{"formula": "cassiterite (stannic oxide)", "case": "O vacancy, neutral defect, directionally averaged", "xc": "HSE06 (partly with r²SCAN force constants) + T-matrix and Boltzmann transport", "remark": "the same calculation in r2SCAN missed its lab check; a lower structure may have been missed; this charge state may not be the stable one", "κ_L at 300 K with 1 × 10¹⁷ defects/cm³ [W/mK]": 47.7, "k_L (300 K, defect conc. 1e18 cm⁻³) [W/mK]": 47.1, "300 K lattice thermal conductivity at a defect density of 1E19 cm-3 [W/mK]": 43.1, "κ_L at 300 K with 1 × 10²⁰ defects/cm³ [W/mK]": 28.6, "phonon heat conductivity for 1 × 10²¹ defects per cubic centimeter at 300 K [W/mK]": 11.4}
{"formula": "β-silicon nitride", "case": "N-site P, 6h N site, charge +1, 1 unpaired electron, no free-carrier scattering, 1e20 defects/cm³, averaged over directions", "xc": "PBEsol (partly with r²SCAN force constants) + T-matrix and Boltzmann transport", "remark": "the same calculation in r2SCAN missed its lab check on dopants that give free carriers; leaves out scattering by the defect's spin or reorientation; this method makes the pure crystal's conductivity far too high; rough, as an atom is too loosely held to be harmonic", "lattice thermal conductivity at 300 K with defect scattering from the mass difference only [W/mK]": 135}